Computed values

Hf at the Σ5 (001) twist grain boundary in fcc Rh, one solute atom per 0.72 nm² by DFT (r2SCAN) (remark: this method missed its lab check) → min E<sub>seg</sub> vs. substitutional solute in bulk Rh (E<sub>seg</sub> < 0: segregation favored) -0.43 eV
reaction SiH<sub>2</sub>Cl<sub>2</sub>* → SiHCl<sub>2</sub>* + H* on Si-terminated TaSi<sub>2</sub>(10-12) precovered with 7.9 CH<sub>3</sub>O per nm², 1.53 nm² cell by harmonic transition-state theory on RPBE//rev-vdW-DF2 (remark: the layer has a lower arrangement that the search missed; the surface itself rearranges; counts from the reactant's rearranged layer; the top may be too high, as its layer is in a higher form than the reactant's; the search may have missed a lower arrangement of the layer; may include a further rebuilding of the surface; the barrier may be too low, as DFT didn't follow the whole path) → common logarithm of the reaction probability per surface collision from the gas phase at 300 °C, layer blocking not included -24.5